Calculated properties

At the r2SCAN+rVV10 level, PuScI4 (P2/m) shows a calculated energy band gap of 0.00 eV.

According to r2SCAN meta-GGA, GaAl4 (I4/mmm) has a mean atoms-in-molecules (AIM) charge on Ga of -0.59 e and a mean atoms-in-molecules (AIM) charge on Al of 0.15 e.

According to HSE06 hybrid DFT, Zn(HSeO3)2·4H2O (C2/c) has a calculated energy band gap of 6.42 eV.

According to r2SCAN meta-GGA, Ni4GaGe3 (Pmc21) has an absorption cross section per particle volume (C_abs/V) for a small sphere immersed in water, 400 to 700 nm of 18 μm²/μm³ and an absorption cross section per particle volume (C_abs/V) for a small sphere immersed in water, 700 to 1350 nm of 5.2 μm²/μm³.

According to r2SCAN meta-GGA, the 119Sn Mössbauer spectrum of Ag2Sn (C2/m) has a chemical isomer shift of tin relative to SnO2 or CaSnO3 of 2.34 mm/s, a Mössbauer quadrupole splitting of tin of -0.53 mm/s, a Sn-site Vzz of 5.77 ×10²¹ V/m² and an electric field gradient asymmetry η at the tin nucleus of 0.83.

According to r2SCAN meta-GGA, Rh2(SeO3)3 (P63/m) has a Rh-site Vzz of 0.71 ×10²¹ V/m², an electric field gradient asymmetry η at the rhodium nucleus of 0.00, a Se-site Vzz of -35.8 ×10²¹ V/m² and an electric field gradient asymmetry η at the selenium nucleus of 0.07.

According to r2SCAN+U+rVV10 shifted to the HSE06 gap, V2RbCsBr8 (R-3) has a n∞ of 1.77, a high-frequency dielectric constant of 3.13, a refractive index at 589 nm of 1.82, a long-wavelength birefringence of 0.000, a birefringence at 589 nm of 0.002 and an Abbe no. of 17.

According to r2SCAN+rVV10 shifted to the HSE06 gap, KLi2PaBr8 (C2/m) has a refractive index along the b axis at 589 nm of 1.88, a refractive index at 589 nm at 10° to the c axis of 1.88 and a n(589 nm) nearly ⊥ bc of 1.90.